Computed values

## gaseous LaEt3, name: triethyllanthanum
PBE0-D3(BJ)//ωB97X-D3(BJ) results
remark: not checked against measurements
vertical ionization energy: 7.16 eV
adiabatic ionization energy: 6.49 eV
adiabatic electron affinity: 0.18 eV
anion vertical detachment energy: 0.60 eV

## the aqueous cleavage of the Ge-O bond of GeH3-OH by OH⁻, 3 further explicit waters, etchant at 1 mol/L, associative path
DLPNO-CCSD(T)/CBS//B3LYP-D4 plus ωB97M-V/SMD solvation results
remark: this method missed its lab check
Gibbs energy of the reactant complex relative to the separated reactants (25 °C): 12.0 kJ/mol
Gibbs energy of the first transition state relative to the separated reactants (Ge-O forms and H transfer, 25 °C): 46.1 kJ/mol
Gibbs energy of the intermediate relative to the separated reactants (adduct, 25 °C): 39.7 kJ/mol
Gibbs energy of the second transition state relative to the separated reactants (Ge-O breaks and H transfer, 25 °C): 47.7 kJ/mol
Gibbs energy of the product complex relative to the separated reactants (25 °C): 10.6 kJ/mol

## isolated Ti adatom at the B-type step (triangular microfacet) on Mg(0001)
PBEsol results
remark: the same calculation in r2SCAN+rVV10 missed its lab check on metal adatoms; the adatom is metastable, as it's lower once it enters or rearranges the surface
adsorption energy at the step's foot, from the free atom (negative if bound): -3.380 eV

## the reaction SiCl* + H* → HCl* + Si* on Co(0001)
optB88-vdW//rev-vdW-DF2 results
remark: the same calculation in rev-vdW-DF2 missed its lab check; the path's real top is probably higher; only an estimate, as no saddle converged
activation barrier from the separately adsorbed reactants: 1.87 eV

## added gallium atom in amorphous SiO2 of low density, charge state +1, EF at midgap, averaged over the lowest-energy site of each cell
PBEsol on r²SCAN geometries results
remark: not checked against measurements; the glass is a bond-switching model
solution energy (against bulk Ga): 1.08 eV
solution energy (against a free Ga atom): -1.98 eV

## theta-Al2O3 in C2/m, #12, vacancy on the oxygen sublattice neighboring an interstitial hydrogen atom, charge 0, spin 1/2, on the O site with 3 Al at a mean 1.79 Å, about Cs symmetry, nucleus: Al with 1 H at 1.72 Å and 5 O at 1.85 to 2.01 Å, 3.37 Å from the atom with the most spin
DD-PBE0 on HSE06 geometries results
remark: this charge is never the stable one; the isotropic part lacks core polarization
isotropic ²⁷Al hyperfine coupling a: 234 MHz
axial ²⁷Al hyperfine coupling b (A∥ = a + 2b): 14.1 MHz

## β-Si3N4(0001) termination carrying 6.0 NH2 + 6.0 NH per nm², surface N atom (bonded to 2 H and Si, and to Ni of the adsorbate; donating an H bond to N; level with the adsorbate-free surface's top heavy atom) beside the adsorbed product of the step Ni(CO)4 → Ni(CO)3* + CO, at a coverage of 0.67/nm²
PBEsol ΔSCF on r²SCAN+rVV10 geometries results
remark: its lab check passed, but had no case like this; the product may have lower forms
core-level N 1s binding energy (from the vacuum level of the adsorbate-free surface, calibrated to one measured line): 402.47 eV
core-level N 1s binding-energy shift (relative to the substrate's own line): 1.92 eV

## amorphous InGaZnO4 with a surface OH density of 6.9 nm⁻², surface O atom (bonded to Zn and Ga, and to Ta of the adsorbate; 0.6 Å below the adsorbate-free surface's top heavy atom) beside the adsorbed product of the step O-Ta(NMe2)4* + H2O → O-Ta(NMe2)3(OH)* + HNMe2 (earlier: Ta(NMe2)5 binds at O-H and loses NMe2 as HNMe2), at a coverage of 0.86/nm²
HSE06 ΔSCF on r²SCAN+rVV10 geometries results
remark: its lab check passed, but had no case like this; one small patch, and a learned potential made the glass; the surface is metastable, as it has a lower form; the product may have lower forms
core-level O 1s binding energy (from the vacuum level of the adsorbate-free surface, calibrated to one measured line): 534.85 eV
core-level O 1s binding-energy shift (relative to the substrate's own line): 0.31 eV

## diamond (C), substitutional tin dopant neighboring an interstitial hydrogen atom, charge +1, nearly C3v symmetry, local vibrational mode: the 2nd highest of 2, a bend or wag of H across its bond to C, 2-fold degenerate
HSE06 at r²SCAN's lattice results
harmonic wavenumber: 1536 cm-1

## (101)-oriented alpha-cristobalite SiO2 with a silanol number of 4.9 OH/nm2 (all single silanols), reaction Zn-O-H* + InMe3 → Zn-O-InMe2* + CH4 (next cycle's ligand exchange; following O-H* + ZnMe2 → O-ZnMe* + CH4 and then O-ZnMe* + H2O → O-Zn(OH)* + CH4; the grafted Zn is bonded to one O and one OH of the surface), 1.63 nm² supercell
transition-state theory on HSE06-D3(BJ)//r²SCAN+rVV10 results
remark: r2SCAN+rVV10 missed its lab check on barriers; a lower path may exist
log10 of the rate of crossing the barrier in s⁻¹ (from the gas at 1 Torr, per free site, 200 °C): 2.3
log10 of the rate of crossing the barrier in s⁻¹ (from the gas at 1 Torr, per free site, 300 °C): 2.1
log10 of the rate of crossing the barrier in s⁻¹ (from the gas at 1 Torr, per free site, 400 °C): 1.9
log10 of the rate constant of crossing the barrier in s⁻¹ (from the adsorbed state, 100 °C): 1.0
log10 of the rate constant of crossing the barrier in s⁻¹ (from the adsorbed state, 200 °C): 3.5
log10 of the rate constant of crossing the barrier in s⁻¹ (from the adsorbed state, 300 °C): 5.1

## 4H-SiC, arsenic substitutional on silicon neighboring a magnesium substitutional on silicon, 4H polytype, charge +1, spin 1, on the hexagonal site of Si and the quasi-cubic site of Si, about Cs symmetry, nucleus: Si with 4 C at 1.85 to 1.88 Å, 1.85 Å from the atom with the most spin, mean of 2 alike
DD-PBE0 on HSE06 geometries results
net spin on the atom (in its Voronoi cell): 0.005 electrons

## reaction Ti(CH3)Cl3* + H* → TiCl3* + CH4* on Al-terminated γ-TiAl(110) precovered with 8.8 H per nm², surface cell area 1.37 nm²
optB88-vdW//rev-vdW-DF2 results
remark: the same calculation in rev-vdW-DF2 missed its lab check on clean surfaces' barriers
activation barrier from the separately adsorbed reactants: 0.96 eV
energy of the transition state less that on the clean surface, both relative to the gas: -0.35 eV

## monoclinic Ga2O3, sulfur substitutional on oxygen, charge +1, spin 1/2, on the O site with 3 Ga at a mean 1.91 Å, about C1 symmetry, nucleus: Ga with 3 O at 1.80 to 1.83 Å and 1 S at 2.22 Å, 2.22 Å from the atom with the most spin
PBEsol on HSE06 geometries results
remark: this charge is never the stable one; the isotropic part lacks core polarization
isotropic ⁶⁹Ga hyperfine coupling a: -34.2 MHz
axial ⁶⁹Ga hyperfine coupling b (A∥ = a + 2b): -1.07 MHz

## the aqueous cleavage of the Sn-O bond of Sn(OH)-OSnOH (a cluster model of SnO) by H3PO4, 3 further explicit waters, etchant at 1 mol/L, a path on which the metal first binds the new group
LC-ωPBE-D3(BJ)/SMD//B3LYP-D4 results
remark: this method missed its lab check; no saddle was found, so a constrained structure stands in for it; includes the metal's uptake of water; the metal may hold too few waters; forms with a further bridge, which can be much lower, were left out
Gibbs energy of the second transition state relative to the separated reactants (Sn-O breaks, 25 °C): -100.1 kJ/mol

## amorphous indium gallium zinc oxide with an atomic ratio of In:Ga:Zn = 5:1:6, Zn atom (bonded to 4 O; 3.17 Å from the defect) at an O vacancy (charge +2; the missing O was bonded to 2 In and 2 Zn; nearest metals Zn at 2.1 Å, In at 2.2 Å, In at 2.3 Å, Zn at 2.4 Å and Zn at 3.2 Å)
LAK on r²SCAN geometries results
remark: such values missed their lab check; a learned potential made the glass; the sign means little, as η is near 1
quadrupole coupling C_Q of ⁶⁷Zn: -27.5 MHz

## [TiF2(OH)2(H2O)2]− in water, distorted octahedral, S = 1/2
ωB97M-V/SMD//B3LYP-D4 with no outer waters results
HOMO energy: -6.906 eV
LUMO energy (may be a diffuse state): 0.648 eV
continuum solvation energy: -401.9 kJ/mol
dipole moment (about the center of mass): 15.29 D

## reaction Si3H8* → SiH3SiH2SiH2* + H* on Si-terminated tetragonal WSi2(112) precovered with 9.6 CO per nm², surface cell area 1.24 nm²
r²SCAN+rVV10//rev-vdW-DF2 results
remark: the same calculation in rev-vdW-DF2 missed its lab check on clean surfaces' barriers; the layer has a lower arrangement that the search missed; the surface itself rearranges; counts from the reactant's rearranged layer; the top may be too high, as its layer is in a higher form than the reactant's; the search may have missed a lower arrangement of the layer; may include a further rebuilding of the surface; the layer is metastable; only an estimate, as no saddle converged; it binds differently on the clean surface; the top lies below the separated reactants or products
energy of the transition state less that on the clean surface, both relative to the gas: 1.06 eV

## gaseous AsH2(hmds)⁻, doublet, in loosely held pieces, anion of: (bis(trimethylsilyl)amino)arsine
ωB97X-D3(BJ) results
shortest As-H distance: 1.519 Å
As-N distance: 2.662 Å

## one Cr atom on free-standing pristine monolayer 1H-WSe2, at 2% biaxial tension, at the energy maximum along the penetration reaction coordinate
r²SCAN+rVV10 results
deformation energy of the sheet: 4.20 eV

## oxalic-acid-induced rupture of the Ta-O linkage in the TaO(OH)2-OTaO(OH)2 cluster (a model of Ta2O5) in aqueous solution, pathway with the entering group first bound to the metal, at 1 M etchant with 3 more explicit waters
ωB97M-V/SMD//B3LYP-D4 results
remark: this method missed its lab check; the change with temperature is unreliable; the metal has fewer neighbors than in many solids, so may react far more easily than its film; the metal may hold too few waters; ωB97M-V's barriers on metals are below measured ones; forms with a further bridge, which can be much lower, were left out
Gibbs energy barrier at 80 °C (largest rise from the reactants or any minimum reached first): 62.2 kJ/mol
log10 of the Eyring rate per bond in s⁻¹ (80 °C, 1 mol/L of etchant): 3.7

## amorphous form of In2O3, O atom (bonded to 4 In; to 3 In without the defect; 3.74 Å from the defect) at interstitial H (charge -1; as a hydroxyl; nearest metals In at 2.6 Å, In at 2.7 Å, In at 2.9 Å, In at 3.2 Å and In at 3.2 Å)
r2SCAN results
remark: such values missed their lab check; a learned potential made the glass; metals trap two of the electrons, and in HSE06 such forms are almost never as stable as charge +1; includes a lasting rearrangement of the glass
quadrupole coupling C_Q of ¹⁷O: 4.07 MHz
field-gradient asymmetry η: 0.28

## polar Pca2_1 Hf0.5Zr0.5O2(001) slab between the Ti faces of two TiN(111) electrodes shorted together, 8 cation planes thick, ordered alloy, rock-salt TiN strained to fit the film, abrupt single-domain model, polarization counted from cubic fluorite, polarized from bottom to top, with one added O atom between cation planes 6 and 7 from the bottom, one per 79 Å², neutral cell
r²SCAN+rVV10 results
remark: not checked against measurements; the film became distorted at an interface
formation energy of the added O (relative to O2 at 0 K, uncorrected): -4.93 eV
number of electrons that the defect gives the bottom electrode's own atoms (Bader): -0.03
number of electrons that the defect gives the top electrode's own atoms (Bader): 0.03
Bader charge of the added O: -1.29 e

## SiH2I2(ads) → SiH2I(ads) + I(ads) on Si-terminated IrSi(011), axes b < a < c, at an Ir precoverage of 19.1 nm⁻², surface cell area 1.57 nm²
rev-vdW-DF2 results
remark: the surface itself rearranges; the saddle is mainly another motion than the bond's breaking
I-Si distance in the transition state (breaking bond): 2.50 Å
magnitude of the transition state's imaginary frequency (rigid slab): 78 cm-1
net Bader charge on the adsorbate in the transition state: 0.38 e
zero-point correction to the forward barrier: -0.02 eV

## Si dangling bond bonded to two Si atoms and one Ge atom near the interface of a HfO2/SiO2 gate stack on strained Si0.5Ge0.5(001), Si0.5Ge0.5 at the in-plane lattice constant of Si, 0.6 Å into the Si0.5Ge0.5 from interface 4, the lower (001) face of Si0.5Ge0.5 against SiO2, total charge +1, reaction: Si-H + H on an anion → bare Si + H2
r2SCAN results
remark: one path at one site in one model; the same calculation in HSE06 missed its lab check
energy of the transition state relative to the neutral dangling bond alone, H2 in the gas and a hole at the valence edge of Si0.5Ge0.5: 1.18 eV

## Pt adsorbed on free-standing monolayer 1T-SnSe2
rev-vdW-DF2 results
remark: the adatom has sunk in, nearly as a split interstitial; not checked against measurements
formation energy when neutral (from fcc Pt): 0.39 eV

## single Zr adatom at a close-packed step of Ni(100)
r²SCAN+rVV10 results
remark: this method missed its lab check on metal adatoms; the adatom is metastable, as it's lower once it enters or rearranges the surface
adsorption energy at the step's foot, from the free atom (negative if bound): -7.131 eV

## amorphous In-Ga oxide (In:Ga = 2:1), In atom (with a share of the trapped electrons; neighbours O at 2.12, 2.19, 2.25 and 2.57 Å; nearest metal In at 2.81 Å; 5.16 Å from the defect) at interstitial H (charge -1; as a hydroxyl; nearest metals Ga at 2.4 Å, In at 2.6 Å, Ga at 2.8 Å, In at 3.0 Å and In at 3.1 Å)
r²SCAN ΔSCF results
remark: not checked against measurements; a learned potential made the glass; metals trap two of the electrons, and in HSE06 such forms are almost never as stable as charge +1; without the cell's charged background, about 0.2 eV higher per unit of positive charge
core-level In 3d binding-energy shift (relative to its element's mean in the defect-free film): -0.51 eV

## antipolar orthorhombic (Pbca) ZrO2 doped with 12.5 cat.% Ti, εxx = εyy = -2% referred to the polar phase's (001) plane, this phase's own lowest-energy orientation, one SQS realization, Zr28Ti4O64
HSE06 on r²SCAN+rVV10 geometries results
remark: not checked against measurements
highest filled level relative to the polar Pca21 film's (aligned at the anions): -0.11 eV
lowest empty level relative to the polar Pca21 film's (aligned at the anions): -0.19 eV

## interstitial Mn atom in amorphous hydrogenated silicon nitride, a-SiN:H, containing 20 at.% H, lowest-energy site per supercell, averaged over supercells
r²SCAN+rVV10 on r²SCAN geometries results
remark: not checked against measurements; the glass is a bond-switching model; the guest binds to a flaw of the glass in some cells
transition level above valence band (+2/0): 1.48 eV

## ordered Ga0.5Al0.5Sb in P-4m2, #115, cobalt substitutional on aluminum, ordered alloy, chemical potentials referenced to the elemental phases
rev-vdW-DF2 with HSE06 band edges results
remark: not checked against measurements
formation energy with Fermi level in mid gap: 1.65 eV
most stable charge with Fermi level in mid gap: -1 e

## orthorhombic (Pca2_1) Hf0.5Zr0.5O2(001) ferroelectric capacitor with Mo(110) electrodes at zero bias, 8 cation planes thick, ordered alloy, bcc Mo strained to fit the film, abrupt single-domain model, polarization counted from cubic fluorite, with Al in place of the metal of the electrode's first plane at its top interface, at the top electrode
RPBE on r²SCAN+rVV10 geometries results
remark: the same calculation in r2SCAN+rVV10 missed its lab check; an electrode reconstructed; includes any change in the interface's bonding
change in the electron barrier on polarization switching (pointing away from the electrode minus toward it): 0.65 eV

## amorphous oxide of In and Zn in the atomic ratio 2:1, Zn atom (bonded to 5 O; 3.46 Å from the defect) at interstitial H (charge -1; as H on metal; nearest metals In at 1.8 Å, Zn at 2.2 Å, Zn at 2.5 Å, In at 2.7 Å and In at 3.0 Å)
r2SCAN results
remark: such values missed their lab check; a learned potential made the glass; usually not the lowest form at this charge; includes a lasting rearrangement of the glass
quadrupole coupling C_Q of ⁶⁷Zn: 13.3 MHz
field-gradient asymmetry η: 0.21